Calculated properties

Compound, Symmetry, Method, Remark, E_f [eV atom⁻¹]
Sc6ZnS2, P-62m, OFR2, doubtful: it includes the strain energy of another functional's geometry, -0.81
In2SnC, P63/mmc, hybrid DFT (HSE06), -, 0.68
CaCu2O3, Cmmm, BLYP, doubtful: it includes the strain energy of another functional's geometry, -1.43
AgAuSiSSe2, P21, DFT (PBEsol), doubtful: it relaxed to a cell whose proportions differ from the given one's by over 8%, -0.24